Calculated properties

Task: estimate the r2SCAN result for Sr2Pd6ZnSi [C2/m].
Answer: optical reflectivity R at 450 nm 53 %, optical reflectivity R at 550 nm 51 %, optical reflectivity R at 633 nm 52 % and optical reflectivity R at 650 nm 51 %

Q: What does r2SCAN give for Ho3TaO7 [C2221] (remark: 4f levels left out)?
A: The pressure derivative of the band gap is -0.7 meV/GPa, the computed band gap volume deformation potential is 0.11 eV and the B is 151 GPa.

Task: estimate the r2SCAN result for BaPdZnSi2 [I-4m2].
Answer: imaginary part of the dielectric constant due to interband transitions at 0.5 eV 36, imaginary part of the dielectric constant due to interband transitions at 0.75 eV 24, imaginary part of the dielectric constant due to interband transitions at 1 eV 14, imaginary part of the dielectric constant due to interband transitions at 1.25 eV 10, imaginary part of the dielectric constant due to interband transitions at 1.5 eV 8.4 and imaginary part of the dielectric constant due to interband transitions at 2 eV 13

Task: estimate the r2SCAN result for NbW [Fd-3m].
Answer: elastic constant C11 396 GPa, elastic constant C12 170 GPa and elastic constant C44 58.1 GPa

Task: estimate the r2SCAN+U result for Cs2CoPd3F12 [P-1].
Answer: minimum Co–F interatomic distance 1.95 Å, minimum Pd–F interatomic distance 1.96 Å and minimum Cs–F interatomic distance 3.02 Å

Q: What does r2SCAN give for Zr4PtCu3 [Pmm2]?
A: The unscreened plasma frequency is 2.34 eV, the Fermi-surface rms average of vF is 2.29 ×10⁵ m/s, the resistivity–mean free path product (ρλ) is 23.5 ×10⁻¹⁶ Ω m², the lowest plasma frequency ωp is 1.51 eV, the plasma frequency along the direction where it is highest is 3.26 eV and the figure of merit ρλ along the optimal transport axis is 13.0 ×10⁻¹⁶ Ω m².

Q: What does r2SCAN+U give for Cs2Cu3TiF12 [P2_1/c]?
A: The formation energy relative to the convex hull is 0.0 meV per atom and the ρ is 4.29 g cm⁻³.

Q: What does r2SCAN give for Hf3Pd2Zn4 [C2/m]?
A: The hyperbolic bandwidth is 0.00 eV and the mean ε2 over 800–2500 nm (interband only, no Drude term) is 40.

Task: estimate the r2SCAN+U result for iron(III) arsenate [P3_121].
Answer: B/G 1.68, compressional wave velocity 3.51 km s⁻¹, transverse sound velocity 2.02 km s⁻¹, mean sound velocity vm 2.24 km s⁻¹, Debye characteristic temperature 272 K and κL,min 0.70 W/mK

Task: estimate the r2SCAN result for Mg3CuZn2 [Cmcm].
Answer: real dielectric function ε1(633 nm) -27 and ε″(633 nm) 20

Q: What does r2SCAN+rVV10 give for CsGdZnSe3 [Cmcm]?
A: The electron band mass is 4.30 m₀.

Q: What does r2SCAN give for Sc4GePTe2 [P2/m]?
A: The Fermi-level DOS including spin-orbit effects is 0.33 per eV per atom.